First-principles data

[DFT (r2SCAN)] AlGaLa₂O₆ in C2/m: total magnetic moment per atom = 0.00 μB/atom
[DFT (r2SCAN)] CuLaGe in P6̄m2: volumetric mass density = 6.91 g/cm³, formation energy with respect to competing phases = 23 meV/atom, crystal binding energy relative to isolated atoms = 4.62 eV/atom, density of states at the Fermi energy = 0.45 per eV per atom
[DFT (r2SCAN)] Ta₆Hf₂₀KC₂₄Se₄ in P2/m: total magnetic moment per atom = 0.00 μB/atom
[DFT (r2SCAN)] BiTlO₃ in Pna2₁: ΔEf = -1.00 eV/atom
[DFT (r2SCAN)] NiCaGe₃ (110) in Pm3̄n, spin polarization neglected: work function = 3.53 eV
[DFT (r2SCAN)] potassium neodymium tungstate in I4̄: ΔEf = -2.73 eV/atom
[r2SCAN+rVV10] ordered Hg₀.₈Cd₀.₂Te in P3m1: bulk modulus B = 43 GPa
[r2SCAN+U+rVV10] Mo₄Ni₃O₁₅ in Cc: maximum on-site magnetic moment = 1.68 μ_B, magnetization = 0.00 T, E(lowest non-FM order) − E(FM) = -8.6 meV per magnetic atom